Simulation summary

According to PBEsol ΔSCF on r2SCAN geometries, an O atom (bonded to 3 Hf at 2.02 to 2.38 Å and 1 Ta at 2.20 Å; 2.1 Å into the monoclinic HfO2(001) from the electrode's outer plane) in a stack of monoclinic HfO2(001) slab confined between the (001) faces of two TaC electrodes (remark: atoms' shifts narrowly missed their lab check; one small model of the interface; the shift's zero is unsure by a few tenths of an eV) has an O 1s CLS vs. mean BE in m-HfO2(001) at 3–5.5 Å from the metal of -0.11 eV, an O 1s ΔBE (initial-state part, ref. mean BE in m-HfO2(001) at 3–5.5 Å from the metal) of 0.06 eV and a final-state contribution to the O 1s core-level shift relative to the mean line 3 to 5.5 Å from the metal in monoclinic HfO2(001) of -0.17 eV.
According to r²SCAN, an O atom (bonded to 1 Ga and 2 Zn; to 1 Ga and 3 Zn without the defect; 3.97 Å from the defect) at an O vacancy holding two H (charge 0; as two H on metals; the missing O was bonded to 2 Ga and 1 Zn; nearest metals Ga at 1.8 Å, Zn at 2.0 Å, Zn at 2.5 Å, Zn at 2.6 Å and Zn at 3.5 Å) in amorphous Ga-Zn oxide (Ga:Zn = 1:2) (remark: such values missed their lab check; a learned potential made the glass; includes a lasting rearrangement of the glass) has a ¹⁷O QCC (C_Q) of 4.46 MHz and an electric field gradient asymmetry parameter of 0.88.
At the optB88-vdW//rev-vdW-DF2 level, cyclo[CCCHCHCH] adsorbed on Sc/Si-terminated ScSi(010) (axes c < a < b) (remark: the same calculation in rev-vdW-DF2 missed its lab check) shows a formation energy ΔEf with respect to gaseous CH4 and H2 of 5.22 eV.
According to optB88-vdW//rev-vdW-DF2, the decomposition SiCl3F* → SiCl3* + F* over Si-terminated PtSi(011), indexed with b < a < c (remark: not checked against measurements) has a reaction energy with each species adsorbed separately of -1.24 eV.
According to PBEsol on HSE06 geometries, an Ir substitutional on Ga in indium gallium zinc oxide InGaZnO4 in P2/m (Ga and Zn ordered in rows, charge +1, spin 1/2, about Cs symmetry, nucleus: Ir with 5 O at 1.89 to 2.06 Å, part of the defect and with the most spin) has a ∫(ρ↑ − ρ↓) dV over the atom's Voronoi cell of 0.581 electrons.
At the rev-vdW-DF2 level, an antiparallel bilayer van der Waals heterostructure of HfS2 on ZrS2 switching from the AbC AcB to the AbC BaC state by sliding (sites lettered from the bottom, anions in capitals, strained to a common lattice) (remark: not checked against measurements) shows an a of 3.637 Å, a change in the electrostatic potential jump, upper minus lower vacuum of -95.7 mV and a switchable P_2D (half the absolute change in vertical dipole per area) of 0.424 pC/m.
At the RPBE//rev-vdW-DF2 level, the reaction NbCp(CO)3* → NbCp(CO)2* + CO* on Si-terminated NbSi2(10-12) (remark: the surface itself rearranges; the barrier may be too low, as DFT didn't follow the whole path; the barrier may be far too high, as the path may not begin at the reactant's lowest pose; an earlier saddle may be higher) shows an activation barrier relative to the adsorbed reactant of 0.32 eV.
At the RPBE on rescaled r2SCAN geometries level, a free-standing 0.92 nm diameter [10-10] nanowire of MoP in P-6m2 (26 atoms per repeat, as Mo13P13, 300 K, current along the wire) (remark: not checked against measurements; functionals differ widely on its moments) shows a G_ball of 2.17 G₀, a Sharvin conductance per unit area of 0.249 ×10¹⁵ S/m², a ballistic conductance per unit area normalised by its bulk value of 0.417, a fraction of bulk conductivity at the same constant scattering time of 0.127 and a proportion of the ballistic conductance G_bal in the spin channel with the higher transmission of 50 %.
According to RPBE on r2SCAN geometries, V_Cu at the (111) ISF in Cu in Fm-3m (remark: not checked against measurements) has an E_seg at the site nearest the fault plane, negative for binding of -0.009 eV.
According to ωB97X-D3(BJ), gaseous OsO3F2⁻ (doublet, anion of: difluorotrioxoosmium) has a Hirshfeld charge q(Os) of 0.70 e, a minimum Hirshfeld charge on a single O atom of -0.36 e, a highest q_Hirshfeld among the O atoms of -0.33 e, a Hirshfeld net atomic charge on each fluorine of -0.33 e, a Hirshfeld spin density on Os of 0.49 and a lowest integrated spin density on a single O atom (Hirshfeld partitioning) of -0.15.
At the HSE06 on r2SCAN geometries level, a vacant C site at the perfect dislocation with a 60° angle between line and Burgers vector in C in Fd-3m (Burgers vector 1/2⟨110⟩, line along ⟨110⟩, glide plane (111), core structure: glide set, with a 5/7 ring and its core atoms paired along the line, one defect per 10.1 Å of line) (remark: the same calculation in r2SCAN missed its lab check in Si) shows a defect–dislocation interaction energy, attraction counted as positive, Fermi energy 0.05 eV above the valence band edge of 4.16 eV and a defect–dislocation interaction energy, attraction counted as positive, Fermi energy 4.3 eV above the valence band edge of 3.65 eV.
At the RPBE//rev-vdW-DF2 level, the reaction 2 Ru(chd)(CO)3(g) + 9 SiH2Cl2(g) → Ru2Si3(s) + 2 C6H6(g) + 6 SiHCl3(g) + 6 CO(g) + 8 H2(g) (chd: 1,3-cyclohexadiene) (remark: this method missed its lab check, putting depositions too far uphill) shows a reaction energy (electronic) of 1.32 eV, a reaction Gibbs energy at 200 °C with all gaseous species at partial pressures of 1 bar of -5.98 eV, a reaction Gibbs energy at 300 °C with all gaseous species at partial pressures of 1 bar of -7.29 eV and a reaction Gibbs energy at 400 °C with all gaseous species at partial pressures of 1 bar of -8.60 eV.